1. Cu2HfSe2S [C2/m]: DFT-r2SCAN mh* along b 0.35 m₀, c-axis hole effective mass 5.1 m₀, hole effective mass along a* 6.7 m₀
2. RbCaInBr6 (rubidium calcium indium bromide) [P-31c]: r²SCAN+rVV10 mh (∥ ab) 14 m₀, c-axis hole effective mass 5.5 m₀
3. C4H12Cu3N20 [P-1]: r²SCAN+rVV10 hole effective mass at 3° from the a axis 5.8 m₀, mh* at 16° from [111] 49 m₀
4. Sr3Sc2TeO9 [P-3m1]: DFT-r2SCAN mh (∥ ab) 1.2 m₀, c-axis hole effective mass 5.6 m₀
5. MgHgZn2Se4 [I-42m]: r²SCAN+rVV10 mh (∥ ab) 0.68 m₀, c-axis hole effective mass 0.84 m₀
6. C38H30Ge2O2Pt [P-1]: r²SCAN+rVV10 mh* at 4° from [01−1] 5.2 m₀, mh* at 23° from [1−10] 13 m₀, hole effective mass at 22° from the a axis 24 m₀
7. Ba3Zn3(TeO6)(PO4)2 [P321]: DFT-r2SCAN mh (∥ ab) 11 m₀, c-axis hole effective mass 2.0 m₀
8. MgV2O2F6 [C2]: r²SCAN+U mh* at 23° from [101] 9.8 m₀, mh* along b 13 m₀
9. Mg5CrS6 (magnesium chromium sulfide) [C2/m]: DFT-r2SCAN mh* along b 1.3 m₀, effective mass of holes at 16° to the ab-plane normal 2.4 m₀, hole effective mass at 16° from the a axis 37 m₀
10. NaTlSn2F6 [R3]: r²SCAN+rVV10 mh (∥ ab) 2.8 m₀, c-axis hole effective mass 1.7 m₀
11. Sr2ScAlTe5 (strontium scandium aluminum telluride) [Cmc2_1]: r²SCAN+rVV10 mh* along b 0.83 m₀, mh* (∥ a) 0.91 m₀, c-axis hole effective mass 1.0 m₀
12. NaTlP2O6 [C2/c]: DFT-r2SCAN effective mass of holes at 9° to the ab-plane normal 1.4 m₀, hole effective mass at 9° from the a axis 3.3 m₀, mh* along b 13 m₀
13. SrPbHg2F8 [I-4m2]: DFT-r2SCAN mh (∥ ab) 2.1 m₀
14. RbKCl2F2 [I4mm]: DFT-r2SCAN mh (∥ ab) 2.4 m₀
15. Al19CrO30 [P1]: r²SCAN+U hole effective mass mh* at 2° from the (100) normal 8.7 m₀, mh* along b 19 m₀
16. Cm2PoO2 [I4/mmm]: DFT-r2SCAN mh (∥ ab) 0.31 m₀